Calculated properties

Compound & Space group & System & Functional & Density of states within about 0.4 eV of the Fermi energy [states/eV per atom] \\
\hline
A15 Mo3Ge & Pm-3n & Zr substituting for Mo, 1 in 24 & DFT-PBEsol & 0.491 \\